Calculations on Nb substituting for Cd in wurtzite CdSe (P63mc) (25% Nb) with AM05 (remark: doubtful: the moment doesn't fit the electron count, so bands are partly filled on this k-mesh) yield a total spin moment per cell of 2.385 μB and a maximum atom-resolved spin moment of 1.284 μB.
Calculations on a neutral oxygen vacancy (VO) (site 1 of 3) in Mg$_{2}$ZnO$_{3}$ (Ama2) (24 atoms per supercell, pure elements as reference) with PBEsol yield a formation energy of 4.7 eV.
Calculations on a neutral oxygen vacancy (VO) (site 3 of 8) in SrUSe$_{2}$O$_{8}$ (P-1) (24-atom simulation cell) with r²SCAN yield a calculated largest E$_{g}$ near the Fermi energy of 1.466 eV and a calculated HOMO-LUMO gap of 0.920 eV.
With PBEsol, we obtain for a thin film exposing the (10-10) face of BaCu$_{2}$Al (ca. 7 Å thick, in the ordered crystal's own setting, outermost Cu sites occupied by Au) an average nearest-neighbor distance of 2.659 Å, a distance between the outermost atomic planes of 6.368 Å and a minimum distance d$_{min}$ from a substitution site to any atom in the rest of the slab of 2.514 Å.
With r²SCAN, we obtain for a zirconium dopant on a hafnium site (ZrHf) in MgHfBi (I4/mmm) (substitution level 1/10) a unit-cell edge length a of 4.394 Å, a c lattice constant of 15.06 Å, an average distance from the dopant site to its 12 nearest neighbors of 3.147 Å and a change in cell volume per atom of 0.250 %.
Calculations on Bi3GaS3Te2Se (Pm) with rev-vdW-DF2 yield a formation energy per atom of -0.4 eV per atom.
Calculations on MgSn$_{2}$O$_{5}$ (Cmc2$_{1}$) with HSE06 yield a calculated largest E$_{g}$ near the Fermi energy of 3.683 eV and a calculated HOMO-LUMO gap of 3.683 eV.
Calculations on a neutral gallium vacancy (VGa) (site 1 of 4) in Ga$_{4}$Al$_{2}$P$_{5}$As (P3m1) (36-atom simulation cell) with optPBE-vdW yield a calculated HOMO-LUMO gap of 0.000 eV.